Formula	System	Method	Remark	Result
alpha-Al2O3	La–La complex (La_Al–La_Al), charge 0, atom: O with 2 Al at 1.79 to 1.92 Å and 2 La at 2.14 to 2.39 Å, 2.1 Å from the defect	r²SCAN ΔSCF	such values missed their lab check	O 1s core-level binding energy shift from the defect-free crystal -1.18 eV; initial-state term of ΔE_B(O 1s) (defective minus perfect crystal) -0.78 eV; screening contribution to the O 1s binding-energy shift with respect to the pristine crystal -0.40 eV
amorphous gallium-zinc oxide (2:1 Ga:Zn)	O atom (of a hydroxyl; neighbours Ga at 1.84 Å (which has 4 O), Zn at 2.00 Å (4 O); H at 0.973 Å; 0.97 Å from the defect) at interstitial H (charge +1; as a hydroxyl; nearest metals Ga at 2.5 Å, Zn at 2.6 Å, Ga at 3.2 Å, Zn at 3.3 Å and Ga at 3.3 Å)	HSE06 ΔSCF on r²SCAN geometries	a learned potential made the glass; includes a lasting rearrangement of the glass; without the cell's charged background, about 0.2 eV higher per unit of positive charge	O 1s chemical shift in binding energy, referenced to the average of all O sites in the defect-free film 1.52 eV
orthorhombic Hf0.5Zr0.5O2 between W(001) electrodes with 6.0 more O per nm²	O atom (bonded to 2 Zr at 2.02 to 2.20 Å and 1 W at 2.09 Å; 2.4 Å from the defect's centre; 1.8 Å into the orthorhombic Hf0.5Zr0.5O2 from the electrode's outer plane that the polarization points towards) at F on O's site (2.4 Å into the orthorhombic Hf0.5Zr0.5O2 from the electrode's outer plane that the polarization points towards) in a stack	PBEsol ΔSCF on r²SCAN geometries	atoms' shifts narrowly missed their lab check; one small model of the interface; the stack has a lower, rebuilt form; the shift's zero is unsure by a few tenths of an eV	ΔE_B(O 1s) relative to the mean defect-free o-Hf0.5Zr0.5O2 line at 3–5.5 Å from the metal -0.38 eV; initial-state part of the O 1s shift (relative to the mean line 3 to 5.5 Å from the metal in the orthorhombic Hf0.5Zr0.5O2 without the defect) 0.21 eV; final-state (screening) part of the O 1s shift (relative to the mean line 3 to 5.5 Å from the metal in the orthorhombic Hf0.5Zr0.5O2 without the defect) -0.59 eV
monoclinic HfO2(010) between Pt(111) electrodes	O atom (bonded to 3 Hf at 1.99 to 2.16 Å; 2.7 Å from the defect's centre; 4.4 Å into the monoclinic HfO2(010) from the electrode's outer plane) at H on O's site (1.7 Å into the monoclinic HfO2(010) from the electrode's outer plane) in a stack	r²SCAN ΔSCF	atoms' shifts narrowly missed their lab check; one small model of the interface	O 1s core-level shift (CLS) referenced to the same atom in the defect-free cell 0.33 eV
amorphous indium-gallium oxide (1:2 In:Ga)	O atom (neighbours Ga at 1.89 Å (which has 6 O), In at 2.06 Å (5 O), In at 2.11 Å (5 O)), quenched structure 3, no defects	LAK ΔSCF on r²SCAN geometries	not checked against measurements; a learned potential made the glass	O 1s chemical shift in binding energy, referenced to the average of all O sites in the defect-free film -0.45 eV
baddeleyite-type HfO2	Cu–Al complex (Cu_i–Al_Hf), charge 0, atom: O with 1 Al at 2.04 Å, 1 Cu at 2.10 Å and 2 Hf at 2.11 to 2.23 Å, 2.0 Å from the defect	HSE06 ΔSCF on r²SCAN geometries	such values missed their lab check	O 1s XPS chemical shift vs. the equivalent site in the defect-free crystal -0.05 eV; O 1s binding energy minus its site-averaged value in the defect-free lattice -0.31 eV
amorphous Al2O3/amorphous In3GaZn2O8 heterostructure	O atom (bonded to 1 Zn at 1.95 Å and 2 In at 2.05 to 2.19 Å; 2.8 Å from the defect's centre; 6.5 Å into the amorphous In3GaZn2O8 from the other interface) at Al on In's site with added H (charge +1; 6.9 Å into the amorphous In3GaZn2O8 from the interface) in a stack	r²SCAN ΔSCF on HSE06 geometries	atoms' shifts narrowly missed their lab check; one small model of the interface	E_B − ⟨E_B⟩ for O 1s (average taken inside the amorphous In3GaZn2O8 without the defect) 0.18 eV
hexagonal La2O3(0001) hydroxylated to 10.0 OH groups/nm²	O atom (in C6H17HfN2O; bonded to H and Hf, and to La of the surface; accepting an H bond from O) of the adsorbed product of the step O-Hf(NEtMe)3* + H2O → O-Hf(NEtMe)2(OH)* + HNEtMe (earlier: Hf(NEtMe)4 binds at O-H and loses NEtMe as HNEtMe), surface coverage 0.83 nm⁻²	HSE06 ΔSCF on r²SCAN+rVV10 geometries	its lab check passed, but had no case like this; one of several forms of this termination; the surface is metastable, as it has a lower form; the substrate's O line converged slowly; the product may have lower forms; a little less sure, as it converged slowly	O 1s core-level shift with respect to the substrate line 2.85 eV